Simulation summary

YSi3 (I4/mmm), Hf substituting for Y (site 1 of 2), 25% Hf / DFT-r2SCAN / DOS within ~0.4 eV of EF 0.387 states/eV per atom
AlZrMg, thin film exposing the (10-10) face, about 14 Å thick (on the ordered crystal's own axes), with Si for the outermost Al / DFT-HSE06 / computed bandgap 0.0 eV
AlInPt₄Y₂, thin film exposing the (10-10) face, about 8 Å thick / HISS / computed bandgap 0.0 eV
HgGePAs (Cc) / DFT-PBEsol / E_form 0.0 eV atom⁻¹